| Compound | Space group | System | Theory | Remark | Result | experiment |
|---|---|---|---|---|---|---|
| cubic perovskite rubidium lead trichloride | Pm3̄m, cubic | at 1 GPa | PET-OMat-S (machine-learned potential) | - | volume 35.7 Å³/atom | - |
| Li2Sb | P4/nmm | - | PBEsol | - | formation energy -0.50 eV/atom | - |
| TaLaBa₂O₆ | R3̄, rhombohedral | - | PBEsol | doubtful: the cell is unstable against strain in DFT | elastic constant C11 160.6 GPa; elastic constant C12 162.2 GPa; elastic constant C13 92.42 GPa; elastic constant C33 176.0 GPa; elastic constant C44 -25.90 GPa | - |
| Zn₃Hg₂SeTe₄ | Imm2, orthorhombic | -1.5% biaxial strain in the (001) plane | PBE | - | mean in-plane stress, positive in tension -0.793 GPa | - |
| h-boron nitride | - | at 1 GPa | r2SCAN+rVV10 | - | electron effective mass 0.51 m_e | - |
| MoVN₂ | P3̄m1, trigonal | - | PBE | doubtful: it includes the strain energy of another functional's geometry | formation energy -0.72 eV/atom | - |
| In₂GeSiO₇ | Cm, monoclinic | +1% uniaxial strain along [010] | PBEsol | - | longest distance from Si to its first shell of neighbours 1.658 Å; mean transverse strain -0.345 % | - |
| Sr2CaRu3O9 | Cmmm | - | SevenNet-0 (machine-learned potential) | - | formation energy -1.74 eV/atom | - |
| Sr3Hf2PbO9 | P-3m1 | - | revPBE | - | electron effective mass 0.49 m_e | - |
| CuPt | Pm3̄m, cubic | at 12 GPa | CHGNet 0.3.0 (machine-learned potential) | - | volume 13.0 Å³/atom | - |
| wurtzite ZnS | P63mc | +1.5% biaxial strain in the (10-10) plane, other dimensions held | PBEsol | - | static dielectric constant 9.2 | unstrained ZnS (phase not stated): static permittivity = 8.3 (bulk value) |
| fcc iridium | Fm3̄m, cubic | - | SCAN | - | elastic constant C44 295.4 GPa | C44 = 256 GPa (single crystal, 300 K) |